- Si(100)-2×1 with the dangling bond of every dimer atom saturated by one F, etch step (*O)2(*SiF)SiF + HF(g) → (*O)2SiF2 + *SiHF (HF breaking the Si-Si dimer bond; O inserted in two of its back bonds), 1.18 nm² cell: HSE06-D3(BJ)//r2SCAN+rVV10 with a ωB97M-V cluster correction (remark: not checked against measurements) adsorption energy before reaction (negative if bound) -0.26 eV, reaction energy (from the separated reactants to the product) -2.06 eV